the gas-phase protolysis In(CH3O)2(CH3) + CH3OH → In(CH3O)3 + CH4; ωB97X-D3(BJ); In-O distance (new bond, first product): 1.97 angstrom; Mayer bond order of the first product's new indium–oxygen bond: 0.96; Hirshfeld stockholder charge on the first product's indium atom: 0.81 e; r(H–C) for the bond formed in the second product: 1.10 angstrom; H–C Mayer bond order in the second product (new bond): 1.00
second transition state in the aqueous cleavage of the In-O bond of In(OH)2(H2O)-OGa(OH)2(H2O) (a cluster model of an oxide of In, Ga, Zn or Sn, such as IGZO or ITO) by HF with H3O⁺, 3 further explicit waters, etchant at 1 mol/L, its parts already together, a path on which the metal first binds the new group; at this point: In-O breaks; B3LYP-D4/C-PCM; length of the In–O bond to the leaving group: 2.732 angstrom; magnitude of the imaginary vibrational frequency: 91 cm^-1